Crystal  Space group  Case  Theory  Result
cristobalite-type BAsO4  I-4  (110) biaxial strain, ε = -2.4%  r2SCAN  E_strained − E_unstrained 6.400 meV per atom; direction-averaged in-plane stress σ_ip (positive for tension) -3.354 GPa
GaAl3P2Bi2  R3m  +1.5% biaxial strain in the (0001) plane, other dimensions held  HSE03  E_strained − E_unstrained 4.985 meV per atom; direction-averaged in-plane stress σ_ip (positive for tension) 1.988 GPa
zircon-type HfSiO4  -  (001) biaxial strain, ε = +3%  MACE-MPA-0+D3(BJ) (machine-learned potential)  E_strained − E_unstrained 22.11 meV per atom; direction-averaged in-plane stress σ_ip (positive for tension) 9.869 GPa
rhombohedral Al4C3  -  +1.5% (11-20) biaxial strain, out-of-plane dimension fixed  SCAN+rVV10  E_strained − E_unstrained 6.559 meV per atom; direction-averaged in-plane stress σ_ip (positive for tension) 6.052 GPa
CdGeP2 chalcopyrite  -  +1% (001) biaxial strain, out-of-plane dimension fixed  SCAN+rVV10  E_strained − E_unstrained 2.202 meV per atom; direction-averaged in-plane stress σ_ip (positive for tension) 1.668 GPa
wurtzite AlSb  P63mc  (0001) biaxial strain, ε = -0.75%  PBEsol+D3  E_strained − E_unstrained 1.453 meV per atom; direction-averaged in-plane stress σ_ip (positive for tension) -0.950 GPa
Ti4Ni4In2BiSb  I-4  (001) biaxial strain, ε = -1.5%  SOGGA11  E_strained − E_unstrained 6.277 meV per atom; direction-averaged in-plane stress σ_ip (positive for tension) -3.254 GPa
Al2SiS  I-42d  +2% strain along the [100] axis, no transverse cell relaxation  PET-MAD-S 1.6 (machine-learned potential)  E_strained − E_unstrained 2.524 meV per atom; uniaxial stress (tension positive) 1.894 GPa